According to r2SCAN, intermetallic Co3Pb in Cmcm (remark: doubtful: it relaxed to a cell whose proportions differ from the given one's by over 8%) has a magnetization M of 1.31 Bohr magnetons per atom.

At the LDA+U level, Mn2Mg2S3Te in Cm (parallel spin configuration) shows a magnetization M of 1.25 Bohr magnetons per atom.

According to r2SCAN, intermetallic PtCo4Pd in P3m1 has a magnetization M of 1.34 Bohr magnetons per atom.

At the r2SCAN level, HfTaV2O6 in R3 (at 10 GPa) shows a magnetization M of 0.10 Bohr magnetons per atom.